{"formula": "a-LaAlO3", "case": "Se-on-Al substitution (SeAl)", "xc": "HSE06", "remark": "this method missed its lab check; a learned potential made the glass", "standard deviation over sites of the vertical level above valence band (charge 0 to +1) [eV]": 0.31}
{"formula": "amorphous La2O3", "case": "interstitial Co", "xc": "HSE06", "remark": "this method missed its lab check; a learned potential made the glass", "standard deviation over sites of the vertical level above valence band (charge +4 to +3) [eV]": 0.24}
{"formula": "a-Al2MgO4", "case": "Ag interstitial (Ag(i))", "xc": "HSE06", "remark": "this method missed its lab check; a learned potential made the glass; only 2 of 6 sites gave a value", "standard deviation over sites of the vertical level above valence band (charge +3 to +2) [eV]": 0.43}
{"formula": "a-SiO2", "case": "holes trapped by the film itself", "xc": "HSE06", "remark": "this method missed its lab check; a learned potential made the glass; HSE06 spreads holes too much in silica", "standard deviation over sites of the vertical level above valence band (charge +2 to +1) [eV]": 1.02}
{"formula": "a-HfO2", "case": "Ti-on-Hf substitution (TiHf)", "xc": "HSE06", "remark": "this method missed its lab check; a learned potential made the glass", "standard deviation over sites of the vertical level above valence band (charge +1 to 0) [eV]": 0.47}
{"formula": "a-Si4N2O5", "case": "C-on-N substitution (CN)", "xc": "HSE06", "remark": "this method missed its lab check in oxides; a learned potential made the glass; HSE06 spreads holes too much in silica; only 3 of 6 sites gave a value", "standard deviation over sites of the vertical level above valence band (charge +2 to +1) [eV]": 0.67}
{"formula": "a-HfSiO4", "case": "Ag interstitial (Ag(i))", "xc": "HSE06", "remark": "this method missed its lab check; a learned potential made the glass; only 2 of 6 sites gave a value", "standard deviation over sites of the vertical level above valence band (charge +1 to +2) [eV]": 0.16}